{"compound": "monoclinic Zr2As3PS12", "space_group": "No. 6", "method": "r2SCAN", "unit-cell parameter a [angstrom]": 6.995, "cell length b [angstrom]": 9.656, "cell length c [angstrom]": 7.190, "ρ_calc [g/cm³]": 2.815, "average nearest-neighbor distance [angstrom]": 2.165, "conventional unit-cell parameter β [deg]": 91.80}
{"compound": "orthorhombic zinc indium selenide", "space_group": "No. 39", "system": "-2.4% biaxial strain in the (001) plane", "method": "PBEsol", "electron effective mass m* [m_0]": 0.09}